First-principles data

[DFT-PBEsol] tetragonal S4 Sr3 Zn1 in P4/mmm: single-crystal elastic constant C13 = 25.26 GPa, single-crystal elastic constant C33 = 124.8 GPa, single-crystal elastic constant C44 = 24.26 GPa, Poisson's ratio (Voigt–Reuss–Hill average) = 0.254, longitudinal sound velocity v_l (polycrystalline) = 5.047 km/s, aggregate shear-wave velocity V_S = 2.899 km/s
[HISS] tetragonal Au1 Pd2 Ta1 in I4/mmm, lattice parameters set to TaPd2Cu values: single-crystal elastic constant C13 = 285.4 GPa, single-crystal elastic constant C33 = 452.1 GPa, single-crystal elastic constant C44 = 164.0 GPa, Poisson's ratio (Voigt–Reuss–Hill average) = 0.352, longitudinal sound velocity v_l (polycrystalline) = 5.327 km/s, aggregate shear-wave velocity V_S = 2.543 km/s